an extra F atom in amorphous Ta75Si25, in one cell, at the highest saddle of the easiest endless path, with nearby atoms Ta 2.14, Ta 2.17, Ta 2.29, Ta 2.31 Å away, without zero-point energy by RPBE on rescaled r²SCAN geometries (remark: not checked against measurements; a most stable site has a host atom moved to another place, and a lower one may have been missed; for H in metallic glasses such barriers are mostly above the measured ones; a learned potential made the glass) => energy barrier to diffusion E_diff 1.48 eV
single S atom inserted into amorphous WSi₂, single supercell, highest saddle of the minimax percolating path, d(Si) = 2.11, 2.13 Å, d(W) = 2.31 Å, ZPE-uncorrected by r²SCAN (remark: not checked against measurements; a most stable site has a host atom moved to another place, and a lower one may have been missed; for H in metallic glasses such barriers are mostly above the measured ones; a learned potential made the glass) => energy barrier to diffusion E_diff 3.35 eV